DFT-HSE06 gives the (100) surface of Cs2Rb2OAt2 [I4/mmm] (8.5 Å film) an avg. NN distance r_NN of 3.097 Å, a z_max − z_min of the slab's atomic positions of 5.862 Å and a shortest interatomic contact of 2.719 Å.